[r²SCAN] ThAgSn (space group P63/mmc, hexagonal): reflectance at 450 nm = 52 %, reflectance at 550 nm = 50 %, reflectance at 633 nm = 53 %, reflectance at 650 nm = 52 %